First-principles data

Q: What does r2SCAN+rVV10 give for TbRbS₂ (No. 166)?
A: The principal component of the electric field gradient at the rubidium site is -6.76 ×10²¹ V/m², the Rb-site field-gradient asymmetry parameter is 0.00, the Rb quadrupolar coupling constant C_Q (absolute value) is 21.8 MHz, the frequency of the uppermost Rb NQR line is 10.9 MHz, the principal component of the electric field gradient at the sulfur site is -0.072 ×10²¹ V/m² and the S-site field-gradient asymmetry parameter is 0.00.

Task: estimate the r2SCAN result for CoRb₂O₃ (No. 64).
Answer: average spin moment m_s per Co site including the moments it induces 4.52 Bohr magnetons

Q: What does r2SCAN give for Fe₄VZr₅ (No. 123)?
A: The G-modulus is 52.5 GPa, the elastic modulus is 136 GPa, the Poisson's ratio σ is 0.30, the ρ is 7.19 g/cm^3, the hydrostatic bulk modulus is 111 GPa and the Ranganathan–Ostoja-Starzewski anisotropy index is 0.76.

Task: estimate the r2SCAN result for Zn₂CuTi (No. 216).
Answer: interband contribution to ε_2 at 3 eV 9.1 and interband contribution to ε_2 at 5 eV 13